Computed values

| Crystal | Space group | Method | Static dielectric constant |
|---|---|---|---|
| CrLiMo2O8 | No. 2 | r2SCAN+U and HSE06 | 9.0 |
| Sr3MgPdO6 | R-3c | r²SCAN | 12.1 |